Calculated properties

ScSbSe$_{2}$Te in P1, #1, substitutional Sn on the Sb site (next to 6 Se), 1 in every 6 substituted by rVV10 => substitutional energy -0.21 eV
magnetite (ferrosoferric oxide), substitutional C on the O site, 1 in every 16 substituted by DFT-HSE06 (remark: doubtful: it includes the strain energy of another functional's geometry) => substitutional energy 6.11 eV
TiMo3Se8 in Pmm2, P substituting for Se (site 3 of 4), 1 in 16 by rMS-RPBEl (remark: doubtful: it includes the strain energy of another functional's geometry) => substitutional energy 1.29 eV
CuCa$_{4}$ in P$\bar{1}$, #2, substitutional Ag on the Cu site, 1 in every 6 substituted by DFT-r2SCAN => substitutional energy -0.47 eV
4H-zinc(II) sulfide, substitutional Sc on the Zn site (site 2 of 2), 1 in every 16 substituted by DFT-PBEsol => substitutional energy -0.47 eV
ordered Sn$_{0.5}$Ge$_{0.125}$Si$_{0.375}$ in Amm2, #38, substitutional Pb on the Ge site, 1 in every 4 substituted by SCAN+rVV10 (remark: doubtful: it includes the strain energy of another functional's geometry) => substitutional energy 0.54 eV
Ta$_{3}$CN$_{2}$ in P$\bar{6}$m2, #187, substitutional O on the C site, 1 in every 8 substituted by MACE-MPA-0 (machine-learned potential) => substitutional energy -2.28 eV
ZnCaRb$_{2}$F$_{6}$ in Fm$\bar{3}$m, #225, substitutional O on the F site, 1 in every 24 substituted by DFT (LDA) (remark: doubtful: it includes the strain energy of another functional's geometry) => substitutional energy 4.30 eV
ordered GaSe$_{0.25}$S$_{0.75}$ in P$\bar{6}$m2, #187, substitutional Si on the Ga site (site 3 of 4), 1 in every 32 substituted by r2SCAN+D3(BJ)-ATM => substitutional energy 1.99 eV
L21 GaMnCo$_{2}$, substitutional Mo on the Mn site, 1 in every 8 substituted by DFT-r2SCAN => substitutional energy 0.09 eV
La3Ir7Pt2 in C2/m, Ce substituting for La (16-fold site), 1 in 9 by DFT-r2SCAN => substitutional energy -0.39 eV
NiAs-type PtSn in P63/mmc, Zn substituting for Sn, 1 in 24 by r2SCAN+SOC (remark: doubtful: it includes the strain energy of another functional's geometry) => substitutional energy 0.44 eV